According to r2SCAN+D3(BJ), orthorhombic Sn7ZnO8 (Pmm2, No. 25) (-1.5% equibiaxial strain in (001), other strain components zero) has an electron effective mass m* of 0.42 m0. At the PBE+U level, tetragonal Ag6MnO4 (P42/nmc, No. 137) shows a heat of formation of -0.56 eV atom⁻¹. According to r2SCAN, rhombohedral Al2PAs (R3m, No. 160) ((0001) in-plane biaxial strain of -2.4%) has an E_strain of 15.42 meV/atom and a mean biaxial stress (tension positive) of -4.826 GPa. At the HSE06@PBE level, Na4Br3Cl (Pm-3m) (-1% biaxial strain in the (001) plane) shows a calculated band gap of 5.62 eV. At the LDA level, Zr2SnC MAX phase (P63/mmc) shows a heat of formation of -0.89 eV atom⁻¹. According to PBEsol, orthorhombic MnFePtPd (Cmmm, No. 65) (+2% equibiaxial strain in (001), other strain components zero) has an average nearest-neighbor distance of 2.639 Å, a smallest first-neighbour distance of manganese of 2.687 Å and a d_max from Mn to its first coordination shell of 2.771 Å. According to PBE, rhombohedral LaYSc2O6 (R32, No. 155) (under 8 GPa) has a cell volume per atom of 12.5 Å³/atom. According to PBE+D3(BJ), trigonal Tl2Ga2Se3Te (P3m1, No. 156) has a heat of formation of -0.26 eV atom⁻¹. According to SCAN, a two-dimensional crystal of SnGeHf2O6 (in-plane strain: +0.5%, biaxial) (remark: doubtful) has an ionization energy of 6.21 eV. At the MACE-MPA-0+D3(BJ) (machine-learned potential) level, hexagonal Y2InGaSe6 (P-6m2, No. 187) shows a cell volume per atom of 27.2 Å³/atom. At the LDA level, monoclinic Ni3GeSi2 (Pm, No. 6) (+1% [001] uniaxial strain) (remark: doubtful: the k-mesh, or the interpolation on it, may be too coarse) shows an E_strain of 0.424 meV/atom and a tension-positive uniaxial stress of 0.795 GPa. At the PBE level, orthorhombic CoPt3Al2 (Pmma, No. 51) shows a lattice parameter a of 15.96 Å, a cell length b of 3.969 Å and a c-axis lattice parameter of 5.357 Å. At the rSCAN level, trigonal BaSr2O3 (P-3m1, No. 164) (P-3m1 chemical order, 17% hetero-pairs) (remark: doubtful: it includes the strain energy of another functional's geometry) shows a relative energy taking the P-3m1 atomic ordering with 33% unlike-species pairs as zero of 0.290 meV/atom. According to PBEsol, orthorhombic Ni3Cu3Sn2 (Amm2, No. 38) ((001) in-plane biaxial strain of +1.2%) has a d_max from Cu to its first coordination shell of 2.936 Å and a lattice strain perpendicular to the (001) planes of -1.175 %. At the SevenNet-0+D3(BJ) (machine-learned potential) level, In2GeSiO7 (Cm) shows a G_Hill of 47.91 GPa, an E_Hill of 128.3 GPa, a Poisson's ratio (Voigt–Reuss–Hill average) of 0.339, a longitudinal wave velocity of the polycrystalline aggregate of 6.117 km s⁻¹, a transverse wave speed c_T in a polycrystalline solid of 3.018 km s⁻¹ and a Debye temperature (elastic) of 432.4 K. At the r2SCAN level, orthorhombic AuAg9In2 (Cmmm, No. 65) (-0.8% [100] uniaxial strain) (remark: doubtful) shows an E_strain of 0.496 meV/atom.